{"formula": "2H polytype of WS₂ (P63/mmc) with tantalum replacing 12.5% of the tungsten (2.3×10²¹ dopant atoms per cm³)", "case": "bulk layered crystal, periodic array of neutral dopants, at the undoped r2SCAN+rVV10 lattice, no spin-orbit coupling", "xc": "LAK on r2SCAN+rVV10 geometries", "remark": "not checked against measurements", "energy of the conduction valley at 0.25 of the way from K to H relative to the band edge (undoped host) [eV]": 0.162}
{"formula": "elementary step NH₃* → NH₂* + H* on CH₂CHCH₂-covered Rh(111) with 3.0 preadsorbed CH₂CHCH₂ per nm²", "case": "1.01 nm² cell", "xc": "rev-vdW-DF2", "remark": "not checked against measurements", "reaction energy (each species adsorbed separately) [eV]": 0.00}